Simulation summary

Pt3V2Zn (No. 123) by DFT (r2SCAN) → E_form -0.6 eV per atom
AgLiSc2Se3Te (No. 1) by r2SCAN+SOC (remark: doubtful: it includes the strain energy of another functional's geometry) → E_form -1.3 eV per atom
CaGaGePd (No. 160) by PET-MAD-S 1.6 (machine-learned potential) → E_form -0.6 eV per atom
CsNO2 (Cm) by DFT (PBEsol) → E_form -1.0 eV per atom; vs experiment: CsNO2 (Pm-3m): formation enthalpy -369.45 kJ/mol (298.15 K)